First-principles data

CaMgAl [Imma], (013) surface by r2SCAN → work function 3.4 eV
YHg [Pm-3m], (110) surface by r2SCAN+rVV10 → work function 3.7 eV
Hf-Tc-Os compound Hf2TcOs [Fm-3m], (111) surface by r2SCAN → work function 3.7 eV
Pd-Ga compound Pd13Ga5 [C2/m], (11-2) surface by r2SCAN → work function 4.8 eV
Hf-Au compound HfAu2 [Immm], (121) surface by r2SCAN → work function 4.5 eV
CuPSe (100) surface [Pnma] by r2SCAN → work function 4.6 eV
Gd-Al compound GdAl4 [Imma], (101) surface by r2SCAN → work function 4.0 eV
RhGaGe [P21/m], (101) surface by r2SCAN → work function 4.3 eV
Y-Pt compound Y5Pt2 [C2/c], (11-1) surface by r2SCAN → work function 3.0 eV
lanthanum cobalt iridium oxide (La2CoIrO6) [P2_1/c], (11-3) surface by r2SCAN → work function 4.4 eV
hafnium nickel germanide (Hf4NiGe4) [C2/m], (112) surface, non-spin-polarized by PBEsol → work function 4.3 eV
titanium tantalum silicide (TiTaSi) [Fddd], (131) surface by r2SCAN → work function 4.4 eV
niobium iridium boride (Nb2IrB2) [Pnnm], (221) surface by r2SCAN → work function 4.4 eV
Th-Pt-Zn compound ThPt2Zn4 [P4_2/mnm], (211) surface by r2SCAN → work function 4.1 eV
zirconium selenide (Zr5Se4) [I4/m], (120) surface by r2SCAN → work function 3.3 eV
V-Ni-Ir compound VNi2Ir [I-4m2], (111) surface, non-spin-polarized by r2SCAN → work function 4.6 eV
Ti6N [R-3], (0001) surface by r2SCAN → work function 4.5 eV
NiZnGa [P42/mmc], (312) surface, no spin by r2SCAN → work function 4.3 eV
Sc2RuRh [Fm-3m], (311) surface by r2SCAN+rVV10 → work function 3.6 eV
Ce-Rh-Ga compound CeRhGa [Pnma], (010) surface by r2SCAN → work function 3.2 eV
V (211) surface [Im-3m] by PBEsol → work function 4.0 eV [measured: V (bcc, Im-3m): work function = 4.11 eV (photoelectric)]
Mn-Co-Al compound MnCoAl2 [I4/mmm], (112) surface by r2SCAN → work function 4.6 eV
Ba-Pt-Sn compound BaPtSn3 [I4mm], (100) surface by r2SCAN → work function 3.7 eV
iron aluminum silicide (Fe2Al3Si) [P4mm], (110) surface by r2SCAN → work function 4.5 eV